DFT results

compound, system, theory, result
[GeF2(H2O)] in water, "trig. pyramidal, 2S + 1 = 1", ωB97M-V/SMD//B3LYP-D4 with no outer waters, q_IAO(Ge) 1.04 e; average IAO charge per F ligand -0.63 e; q_IAO(H2O ligand) 0.22 e; intrinsic atomic orbital (IAO) charge of the most positive hydrogen 0.444 e
[GeF(H2O)2]⁺(aq), "trig. pyramidal, 2S + 1 = 1", ωB97M-V/SMD//B3LYP-D4 with no outer waters, q_IAO(Ge) 1.10 e; q_IAO(F ligand) -0.60 e; ⟨q_IAO⟩ of the H₂O ligands 0.25 e; intrinsic atomic orbital (IAO) charge of the most positive hydrogen 0.454 e